Simulation summary

Hf(NEtMe)4 adsorbed on fluorinated α-Al2O3(0001), with 15.3 bridging F per nm², 0.73 intact molecules per nm² by r2SCAN+rVV10 => Q$_{Bader}$(adsorbate), net 0.05 e, vacuum-level change caused by the adsorbate 0.07 eV